First-principles data

According to PBEsol+DMFT, Co2 Si1 Ti1 (Fm-3m, #225) has a long-time d-shell moment in the paramagnet (maximum over sites) of 0.443 μ_B, a max. instantaneous d moment of 1.417 μ_B and a QP mass enhancement of 1.776.